First-principles data

Task: estimate the HISS result for NaDySe2 (R-3m).
Answer: largest spin moment on one atom 4.855 μB

Task: estimate the r2SCAN+SOC result for a (001) slab of GaO (No. 92) (t_film = 11.2 Å).
Answer: surface energy 1.76 J/m²

Q: What does HSE03+SOC give for a (110) slab of NbWMo3 (No. 107) (t_film = 8.9 Å)?
A: The density of states within about 0.2 eV of the Fermi level is 0.653 states/eV per atom.

Task: estimate the MS-PBEl result for a substitutional Ag impurity at the Cu site (AgCu) (site 2 of 5) in SrZrCu10 (No. 47) (1 of 20 replaced) (remark: doubtful: it includes the strain energy of another functional's geometry).
Answer: substitution energy -0.12 eV

Q: What does r2SCAN give for IrAl3 (No. 62) (remark: doubtful: it relaxed to a cell whose proportions differ from the given one's by over 8%)?
A: The formation energy is -0.74 eV per atom.

Q: What does PBEsol give for a neutral As-on-P antisite (site 1 of 3) in Al4GaP3As2 (Cm) (30-atom cell) (remark: doubtful: it relaxed to a cell whose proportions differ from the given one's by over 8%)?
A: The calculated widest gap near the Fermi level is 1.147 eV and the calculated gap between filled and empty levels is 1.147 eV.

Task: estimate the PBEsol result for BaWN3 (No. 12).
Answer: volume 16.6 Å³ per atom

Q: What does PBEsol give for the (100) surface of SrAgGe3 (I4mm) (6.8 Å film)?
A: The work function is 3.90 eV.

Task: estimate the r2SCAN result for the neutral Ir vacancy (VIr) (9-fold site) in ScTiIr (No. 157) (simulation box of 27 atoms).
Answer: density of states within about 0.4 eV of the Fermi level 1.020 states/eV per atom

Task: estimate the LDA result for the (110) surface of CuSnSb2 (I-42d) (10.9 Å film) (remark: doubtful: it includes the strain energy of another functional's geometry).
Answer: surface energy 0.65 J/m²

Q: What does PBEsol give for a neutral O interstitial in In2GaSb3 (P21) (24-atom cell, from the pure elements)?
A: The formation energy is -1.44 eV.

Task: estimate the r2SCAN result for the (100) surface of CdAs2 (Pna21) (10.3 Å film).
Answer: ionization energy 4.74 eV

Task: estimate the HSE06 result for a (110) slab of W2Co3Pt4 (No. 12) (t_film = 10.3 Å).
Answer: density of states within about 0.2 eV of the Fermi level 0.319 states/eV per atom, spin polarisation near the Fermi level 4.46 % and largest spin moment on one atom 2.051 μB

Q: What does PBEsol give for the neutral Cl vacancy (VCl) (next to 6 Cs) in Cs3MnCl5 (No. 140) (simulation box of 36 atoms)?
A: The net spin moment of the cell is 19 μB and the largest spin moment on one atom is 4.054 μB.

Q: What does HISS give for a slab model of the (11-20) surface of K2CuCoH6 (slab thickness of about 11 Å, surface indexed in the ordered cell)?
A: The electron affinity is 1.47 eV.

Task: estimate the HSEsol result for La4Au6CuAgAl8 (No. 121).
Answer: density of states within about 0.4 eV of the Fermi level 0.419 states/eV per atom

Q: What does revTPSS give for BaMg2Sb2 (No. 139)?
A: The calculated widest gap near the Fermi level is 0.406 eV and the calculated gap between filled and empty levels is 0.406 eV.

Q: What does DD-r2SCANH give for MgZnSe2 (Cm)?
A: The calculated widest gap near the Fermi level is 3.415 eV and the calculated gap between filled and empty levels is 3.415 eV.

Q: What does HSE06 give for the neutral I vacancy (VI) (site 2 of 3) in CsBe2I5 (No. 5) (simulation box of 32 atoms)?
A: The calculated widest gap near the Fermi level is 2.742 eV, the calculated gap between filled and empty levels is 1.831 eV, the net spin moment of the cell is 1 μB and the largest spin moment on one atom is 0.319 μB.

Q: What does SevenNet-l3i5+D3(BJ) (machine-learned potential) give for Ti2CoIrAs2 (No. 115)?
A: The volume is 16.0 Å³ per atom.

Q: What does SevenNet-l3i5 (machine-learned potential) give for Cr4AlGeC2 (No. 187)?
A: The lowest optical phonon at the zone centre (negative if imaginary) is 53.48 cm⁻¹.

Task: estimate the rVV10 result for VCr2Mn3 (No. 123).
Answer: density of states within about 0.4 eV of the Fermi level 1.351 states/eV per atom

Q: What does HSE06 give for P substituting for S in CdHg2ZnS4 (I-42m) (1 in 16)?
A: The calculated widest gap near the Fermi level is 1.043 eV and the calculated gap between filled and empty levels is 0.000 eV.

Q: What does LAK give for neutral Al on the In site (AlIn) in InAlB2N4 (No. 6) (pure-element reservoirs, 32-atom supercell) (remark: doubtful: it includes the strain energy of another functional's geometry)?
A: The formation energy is -4.17 eV.